ordered W0.75Mo0.25Ge0.25Si1.75 (No. 44), Zr_W (next to 1 Ge and 9 Si), 1 in 9 | DFT-HSE06 | near-Fermi-level density of states (DOS, window half-width ≈ 0.4 eV) 0.168 states/eV per atom
Li2Ba2PSb (P-6m2), neutral P vacancy, 24-atom cell | DFT-r2SCAN | avg. 1NN radial relaxation around the defect (+ outward, − inward) 0.344 Å | maximum host-atom displacement 0.344 Å
Co3Ag2Cu2 (I4mm) | DFT-PBEsol | near-Fermi-level density of states (DOS, window half-width ≈ 0.2 eV) 0.892 states/eV per atom | spin polarization ratio near the Fermi energy -65.62 % | GH 62.27 GPa | Hill-averaged Young's modulus 166.0 GPa | elastic stiffness c11 268.9 GPa | elastic stiffness c12 93.15 GPa
LaYSc2O6 (No. 31) | DFT-HSE06 | calculated bandgap energy 6.1 eV